At the DFT-r2SCAN level, orthorhombic La$_{3}$BO$_{3}$N$_{2}$ in Pnma shows a modulus of elasticity in shear of 57 GPa and a Young's modulus of 149 GPa.